Simulation summary

| Crystal | Space group | System | Functional | Result |
|---|---|---|---|---|
| PdGe2 | Cmce, #64 | [001] axis strained uniaxially by +1.5% | DFT-PBEsol | atomic volume 17.2 Å3/atom |
| Ir8Ni | I4/mmm | +0.75% uniaxial strain along [100] | r2SCAN+rVV10 | DOS near E_F (about ±0.2 eV) 1.048 states/eV per atom |